Computed values

## C3GeSn2 [P3m1], under 8 GPa pressure
r²SCAN results
computed energy gap: 0.00 eV